DFT results

formula & symmetry & system & method & density of electronic states g(E) within roughly 0.2 eV on either side of the Fermi level [states/eV per atom] & Fermi velocity averaged over the Fermi surface [10⁵ m/s] & orientationally averaged unscreened plasma frequency [eV] & free-carrier plasma energy in the ab plane [eV] & intraband plasma frequency ω$_{p}$ (E ∥ c) [eV] & directionally averaged resistivity–mean free path product [10⁻¹⁶ Ω m²] \\
\hline
tetragonal SnVTi$_{2}$ & No. 123 & in the Ti$_{2}$TaSn lattice & DFT-r2SCAN & 0.824 & 2.981 & 3.498 & 3.370 & 3.740 & 13.61 \\